| crystal | symmetry | case | method | elastic constant C12 [GPa] | elastic constant C44 [GPa] | largest spin moment on one atom [μB] | measured |
|---|---|---|---|---|---|---|---|
| Fe | Im-3m | started as bcc | GGA-PBEsol | 178.6 | 124.4 | 2.196 | C12 = 146.5 GPa (bcc), C44 = 116 GPa (bcc, 250 K), ordered moment = 2.18 μB (for Fe, spin moment, 3d plus 4s, neutron diffraction) |